Computed values

the saddle point for the gas-phase SiH(CH3)3 + SiCl(CH3)3 → SiHCl(CH3)2 + Si(CH3)4 ligand-exchange reaction (step 2 of 2 on the singlet surface) was studied in ωB97X-D3(BJ), where its Si-C distance (bond that the reaction breaks) equals 2.20 Å, its Si-C Mayer bond order (bond that the reaction breaks) equals 0.57, its Si-Cl distance (bond that the reaction breaks) equals 3.72 Å, its Si-Cl Mayer bond order (bond that the reaction breaks) equals 0.04, its Si-Cl distance (bond that the reaction forms) equals 2.67 Å and its Si-Cl Mayer bond order (bond that the reaction forms) equals 0.40. Within ωB97M-V/SMD//B3LYP-D4, H3PO4-induced splitting of Ge(OH)-OGeOH (GeO model cluster) at its Ge–O bond under aqueous conditions (microsolvated by 3 extra waters, 1 mol/L etchant, associative route) (remark: this method missed its lab check) is found to have an electronic energy of the reactant complex relative to the separated reactants of -46.3 kJ/mol, an electronic energy of the first intermediate relative to the separated reactants (adduct) of -76.0 kJ/mol, an electronic energy of the second transition state relative to the separated reactants (H transfer) of -70.3 kJ/mol, an electronic energy of the second intermediate relative to the separated reactants (adduct) of -87.1 kJ/mol and an electronic energy of the product complex relative to the separated reactants of -83.3 kJ/mol. Within r2SCAN ΔSCF on HSE06 geometries, an added Se atom (bonded to 1 N at 1.93 Å and 2 Si at 2.34 to 2.72 Å; 5.3 Å into the amorphous Si3N4 from the interface) at an N dangling bond (backed by two Si) with Se in place of the N (charge +2; 5.3 Å into the amorphous Si3N4 from the interface) in a stack of SiO2-covered Si3N4 (remark: atoms' shifts narrowly missed their lab check; one small model of the interface; a final state kept from drawing electrons into an empty level) is found to have a difference of the Se 3d binding energy from that of gaseous H2Se (the solid's counted from the valence band maximum of amorphous Si3N4, and the gas's from the vacuum level) of -6.32 eV. adsorbed SiH2Cl on iPr-amd-precovered (1.3 nm⁻²) Ni/Si-terminated NiSi(111) (1.54 nm² cell, iPr-amd: N,N'-diisopropylacetamidinate) was studied in rev-vdW-DF2 (remark: this method missed its lab check on clean surfaces), where its formation energy (against SiH4(g), HCl(g) and H2(g)) equals -1.68 eV. Within r2SCAN, Mg on Ga's site with added H near the interface of SiO2 on the polar faces of GaN (3.5 Å into the GaN from its (0001) gallium-face interface with SiO2 (interface 1)) (remark: one site in one model; not checked against measurements) is found to have a binding energy (positive if bound) relative to interstitial H 4.8 Å into the GaN (Fermi level at the VBM of GaN) of 0.99 eV, a binding energy (positive if bound) relative to interstitial H 4.8 Å into the GaN (Fermi level at mid-gap of GaN) of 0.99 eV and a binding energy (positive if bound) relative to interstitial H 4.8 Å into the GaN (Fermi level at the CBM of GaN) of 0.71 eV. Within r2SCAN ΔSCF on r2SCAN+rVV10 geometries, an O atom (in CHO2; bonded to C, and to La of the surface; accepting 3 H bonds from O) of reacted HCOOH (split into CHO2 (on La) and H (on O)) on hydroxylated hexagonal La2O3(0001) (10.0 OH/nm²) (coverage 0.83 × 10¹⁴ cm⁻²) (remark: its lab check passed, but had no case like this; one of several forms of this termination; the surface is metastable, as it has a lower form; the substrate's O line converged slowly; other products may be lower) is found to have an initial-state part of the O 1s shift (relative to the substrate's own line) of 1.50 eV. Within harmonic transition-state theory on r2SCAN+rVV10//rev-vdW-DF2, Cu(dmap)2(ads) → Cu(CH3N(CH3)CH2CH(CH2)O)(dmap)(ads) + H(ads) on θ-CuAl2(001) with Al termination and 5.5 C2H5/nm² preadsorbed (1.83 nm² cell, dmap: 1-dimethylamino-2-propoxide) (remark: the same calculation in rev-vdW-DF2 missed its lab check on clean surfaces' barriers; the surface itself rearranges; the layer rearranges into a higher form than its reference, and a lower one may exist; an adsorbed state may be short-lived; it may split as it lands; may be too fast, as any rise to the separated fragments isn't counted) is found to have a log10 of the forward rate constant in s⁻¹ (200 °C) of -4.3, a log10 of the forward rate constant in s⁻¹ (300 °C) of -1.1 and a log10 of the forward rate constant in s⁻¹ (400 °C) of 1.1. Zn on Al's site next to Zr on Al's site in wurtzite AlN [P63mc] (charge +1, spin 1/2, about Cs symmetry, nucleus: N with 4 Al at 1.89 to 1.90 Å, 2.92 Å from the atom with the most spin) was studied in HSE06, where its net p spin on the atom (in its PAW sphere) equals 0.034 electrons.